DFT results

Cu6 Ga1 Zn2 [C2/m] / r²SCAN / bulk modulus B0 141 GPa
Pu1 Rb4 Sc3 Te8 [R-3m] / r2SCAN+rVV10 shifted to the HSE06 gap / refractive index at 589 nm (E ⊥ c) 3.21 / index of refraction along c at a wavelength of 589 nm 2.63
Al9 Co4 Y11 [Cmmm] / r²SCAN / mean Bader atomic volume of yttrium 17.0 Å^3 / mean Bader atomic volume of cobalt 22.0 Å^3 / mean Bader atomic volume of aluminum 27.2 Å^3
As1 Ce1 Gd1 [I4/mmm] / r²SCAN / perceptual lightness L* 72 / colour parameter a* 2 / CIELAB b* -1 / colour coordinate C* (CIELAB) 2